MoNi3 (space group Pmmn), +2.4% biaxial strain in the (001) plane, other dimensions held; HSE06 hybrid DFT; N(E) within ~0.2 eV of E_F 0.474 states/eV per atom; E(ε) − E(0) 22.24 meV per atom; mean in-plane stress (negative in compression) 12.33 GPa
ordered Hf0.75Ti0.25S2, nanosheet, in-plane ε_xx = ε_yy = +3%; GW (G0W0@PBE); calculated E_gap 2.66 eV
Cd3S2Se (space group #115); PET-OMat-S+D3(BJ) (machine-learned potential); ΔH_f -0.64 eV/atom
WPt2Ni2 (space group #12); RPA@r2SCAN; ΔH_f -0.21 eV/atom